First-principles data

Crystal; Symmetry; System; Theory; Remark; Magnetic moment per atom [Bohr magnetons per atom]
MnRh2Al3; P4/mmm; +3% biaxial strain in the (110) plane; HSE06; doubtful: the cells may be in different spin or electronic states, so their differences needn't come from the stated change; 0.57
ScMnFe3Co; R3m; -; r²SCAN; -; 2.00